First-principles data

| Crystal | Space group | Method | Remark | Formation energy referenced to the P4/mmm phases of CaMg2Zn3 and CaIn2Zn3 [meV per atom] |
|---|---|---|---|---|
| tetragonal CaMgInZn3 | #139 | r2SCAN | doubtful: the cell and its end members may not have kept one structure | -7.348 |